First-principles data

Ga4PtKGe2 (R-3m), (0001) slab
functional: r²SCAN+rVV10
surface energy: 0.57 J/m²

ZnCdCuTe3 (C2/m)
functional: r²SCAN+rVV10
bulk modulus: 44 GPa

Ag5Ba6 (Immm)
functional: r2SCAN
density: 5.56 g/cm³
energy above competing phases: 38 meV/atom
cohesive energy: 2.62 eV/atom
states at Fermi level: 0.94 per eV per atom

CuH2S4 (C2/m), (001) slab
functional: r²SCAN+rVV10
work function: 4.58 eV

Ni27CsGe9Te18 (P-6m2)
functional: r²SCAN+rVV10
volume: 23.2 Å³ per atom

Ba4CuZn3Si19 (R3c), (10-11) surface
functional: r2SCAN
surface energy: 0.96 J/m²

periclase (magnesium oxide)
functional: r2SCAN
bulk modulus: 167 GPa
observed: bulk modulus 167 GPa (rock-salt, extrapolated to the athermal limit)

Bi3Se4 (R-3m)
functional: r²SCAN+D4
net magnetic moment: 0.00 μB per atom

MgBe2P2O8 (R3)
functional: r2SCAN
volume: 10.7 Å³ per atom

Sn2Sc7N6 (P6_3/mmc), (0001) slab
functional: r²SCAN+rVV10
work function: 4.99 eV

ZnLi2GeC6 (P-6m2)
functional: r2SCAN
net magnetic moment: 0.00 μB per atom

GeSi3C4 (Pmn21), (110) surface
functional: r²SCAN+rVV10
surface energy: 2.89 J/m²

TiZn2ON2 (Cmc2_1)
functional: HSE06
computed least direct gap: 2.46 eV
density: 5.06 g/cm³
energy above competing phases: 72 meV/atom

Hg4MgTe5 (I-4m2)
functional: r²SCAN+rVV10
net magnetic moment: 0.00 μB per atom

K40Cu7AsO16Se8 (Imm2)
functional: HSEsol
volume: 26.5 Å³ per atom

Ta4S (P4/nmm)
functional: r²SCAN+D4
net magnetic moment: 0.00 μB per atom